1. lithium aluminum selenide (I-42d, no. 122): r2SCAN E_form -1.3 eV per atom